crystal; space group; system; functional; remark; E_vac − E_F [eV]
Zr3CAs(110); Cmcm, #63; 6.6 Å film; hybrid DFT (HSE06); -; 3.3
Ti2Pd2In; -; (100) slab, about 11 Å thick (on the ordered crystal's own axes), with Pt for the outermost Pd; hybrid DFT (HSE06); doubtful: the cells may be in different spin or electronic states, so their differences needn't come from the stated change; 4.0